Computed values

scalar-relativistic r2SCAN run on neutral Al atom interacting with a neutral Ga atom in vacuum, lowest-energy spin-unrestricted solution found finished: ⟨S²⟩(R = 1.1 Å) = 2.02, ⟨S²⟩(R = 1.2 Å) = 2.02, ⟨S²⟩(R = 1.3 Å) = 2.02, ⟨S²⟩(R = 1.4 Å) = 2.02, ⟨S²⟩(R = 1.5 Å) = 2.03, ⟨S²⟩(R = 1.6 Å) = 2.03
ωB97M-V//ωB97X-D3(BJ) run on reaction IrH(CO)4(g) + e⁻ → IrH(CO)3(g) + CO⁺(g) + 2e⁻ (remark: not checked against measurements) finished: thermochemical threshold at 0 K = 15.34 eV
DFT (r2SCAN) run on L12 Al3Sc (Pm-3m), Be on Al's site (remark: not checked against measurements) finished: relaxation volume ΔV_rel = -5.4 Å3, minimum dE_f/dε over defect orientations for biaxial tensile strain in the (001) plane = 49 meV/%, (dE_f/dε_∥)_max over orientations, (001) biaxial strain, tension positive = 52 meV/%, strain coefficient of the formation energy for uniaxial stress along [100], tension positive = 21 meV/%
DFT (r2SCAN) run on noncentrosymmetric orthorhombic Pca2₁ polymorph of Hf0.5Zr0.5O2, (001) layer biaxially strained by +2%, one Hf16Zr16O64 quasirandom cell, no configurational averaging (remark: not checked against measurements) finished: a lattice parameter = 5.372 Å, cell length b = 5.152 Å, c-axis length = 5.024 Å
PBE0-D3(BJ) run on gaseous Rh(acac)3, acac: acetylacetonate finished: distance from the Rh center to the coordinated O atom = 1.991 Å, intrinsic atomic orbital (IAO) charge on the central Rh = 1.23 e, Bader charge of the central Rh atom = 1.53 e
r2SCAN on HSE06 geometries run on α-quartz SiO2 (P3221), vacancy of Si next to interstitial H, charge +1, spin 1, about C1 symmetry, nucleus: O with 1 O at 1.21 Å, part of the defect, 1.21 Å from the atom with the most spin (remark: in a test radical the isotropic part was over 25% off the all-electron value) finished: isotropic hyperfine parameter a for ¹⁷O = -52.7 MHz, anisotropic part b of the ¹⁷O hyperfine interaction (A∥ = a_iso + 2b) = 45.0 MHz
rev-vdW-DF2//r2SCAN+rVV10 run on clean GaAs(110) surface, reaction P (adatom) + As (top layer) → P (top layer) + As (adatom) (an adatom's exchange into the top layer), slab model with a 1.35 nm² lateral cell (remark: not checked against measurements; a lower path may exist) finished: forward reaction barrier, E_a,fwd = 0.57 eV, E_a,rev = 0.79 eV
DFT-LDA run on polar orthorhombic (Pca21) Hf0.5Zr0.5O2 with Sc on 12.5% of the cation sites and compensating vacancies on 3.12% of the O sites, (001) film at +2% biaxial strain, one quasi-random Hf14Zr14Sc4O62 cell, single domain, axis 1 the long one and 3 along the polarization as counted from fluorite (remark: not checked against measurements) finished: elastic stiffness constant C44 = 69 GPa, elastic stiffness constant C55 = 52 GPa, elastic stiffness constant C66 = 83 GPa
DFT (PBEsol) run on CsCl-type RuAl Σ3 (111)[1-10] symmetric tilt boundary with Cu replacing Al, boundary loaded with 1.62 solute atoms per nm² (remark: not checked against measurements) finished: segregation energy from the same sort of site in bulk RuAl (negative if bound) at the most stable site = -0.53 eV
HSE06 ΔSCF on r2SCAN+rVV10 geometries run on 4H-SiC(0001) surface functionalized with one OH at each top-layer Si site, F atom (in HF, which has no bond to the surface; bonded to H; accepting an H bond from O, donating an H bond to O) of reacted F2 (split into F (on Si) and HF (with H from the slab, with no bond to the surface)), coverage 1.02 × 10¹⁴ cm⁻² (remark: an idealized termination; other products may be lower) finished: F 1s XPS peak position on a binding-energy scale zeroed at the adsorbate-free surface's vacuum level and calibrated with one measured line = 690.55 eV
optB88-vdW//rev-vdW-DF2 run on MoO(NH2)* → Mo(NH)(OH)* on the Mo/N-terminated β-Mo2N(001) surface (remark: this method puts whole depositions too far uphill) finished: ΔE of reaction with adsorbates at infinite separation = 0.61 eV
DFT (r2SCAN) run on amorphous GaZnO_x (Ga/Zn = 2/1), O atom (neighbours Ga at 1.87 Å (which has 4 O), Ga at 1.91 Å (4 O), Zn at 2.03 Å (4 O), Zn at 2.24 Å (4 O); 2.66 Å from the defect) at an O vacancy holding one H (charge +1; as H on metal; the missing O was bonded to 2 Ga and 2 Zn; nearest metals Ga at 1.8 Å, Zn at 2.1 Å, Ga at 2.4 Å, Zn at 2.6 Å and Ga at 3.4 Å) (remark: such values missed their lab check; a learned potential made the glass) finished: ¹⁷O quadrupolar coupling constant C_Q = -2.96 MHz, electric field gradient asymmetry parameter = 0.82